DFT results

With PBE, we obtain for the (001) surface plane of sodium sulfide (No. 62) (slab thickness = 12.5 Å) (remark: doubtful: it includes the strain energy of another functional's geometry) a surface energy of 0.38 J/m2.
Calculations on the (110) surface plane of B2 MgRh (slab thickness = 4.4 Å) with rVV10 (remark: doubtful: it includes the strain energy of another functional's geometry) yield a surface energy of 1.63 J/m2.
With PBEsol, we obtain for the (11-20) surface of CdHfO3 (R3c) (5.5 Å film) a surface energy of 1.15 J/m2.
With MACE-MPA-0 (machine-learned potential), we obtain for the (100) surface plane of θ-alumina (slab thickness = 5.8 Å) a surface energy of 0.58 J/m2. Experimentally, Al2O3 (phase not stated) has a mean surface energy of 0.905 J/m² (face).